Computed values

Compound; Space group; Theory; Remark; Result
orthorhombic Ag4IrPtNi2Al8; #42; MACE-MPA-0 (machine-learned potential); without LO-TO splitting; top zone-centre optical mode 329 cm-1
tetragonal Ba2GaO4; #139; SevenNet-l3i5 (machine-learned potential); -; "c44 31.16 GPa; Poisson's ratio (Voigt–Reuss–Hill average) 0.300; polycrystalline longitudinal sound velocity 4.555 km s⁻¹; polycrystalline shear wave velocity 2.433 km s⁻¹; Θ_D (elastic) 320.6 K"
monoclinic C5FeSe5; #15; r²SCAN+rVV10; -; volume 24.6 A^3/atom
tetragonal YCo2Sb2; #139; DFT-LDA; -; ΔH_f -0.44 eV atom⁻¹